Q: What does r2SCAN+rVV10 with HSE06 band edges give for MgF$_2$(101) [P4$_2$/mnm] on a CaAl$_4$O$_7$(100) [C2/c] substrate?
A: The valence offset (film less substrate) is -2.35 eV and the conduction offset (film less substrate) is 1.40 eV.